Computed values

compound & space group & system & functional & remark & result \\
\hline
AsBrTe & C2/m, no. 12 & - & rev-vdW-DF2 & - & Voigt–Reuss–Hill shear modulus 7.52 GPa; modulus of elasticity (Hill average) 20.50 GPa; isotropic Poisson ratio (VRH) 0.363 \\
C4H10N4O2 & P2_1/c, no. 14 & +5.4% [010]/[001] shear strain & rVV10 & - & calculated minimum direct band gap 4.167 eV \\
O8TaV3 & R-3, no. 148 & in the TaIr3O8 lattice & MACE-MPA-0 (machine-learned potential) & - & second-order elastic constant C11 245.8 GPa; second-order elastic constant C12 209.4 GPa; second-order elastic constant C13 177.1 GPa; second-order elastic constant C33 136.8 GPa; second-order elastic constant C44 63.67 GPa \\
V2MoWS8 & Pmm2 & - & r2SCAN+rVV10 & doubtful: it includes the strain energy of another functional's geometry & formation enthalpy -1.0 eV/atom \\